Calculated properties

one-shot HSE06 on r2SCAN+rVV10 orbitals and geometries predicts that a freestanding (101)-oriented nonpolar Pbcn Hf0.5Zr0.5O2 thin film with a thickness of 8 cation layers (cations ordered in alternating Hf and Zr planes, 2 H2O added to each face of the 41 Å² surface cell, Miller indices for a 4.9 × 5.7 × 5.2 Å cell) (remark: not checked against measurements; it may have no barrier to the lower form; only metastable) has an energy with respect to the bulk monoclinic (P21/c) phase and isolated H2O at 0 K of 180.4 meV per cation.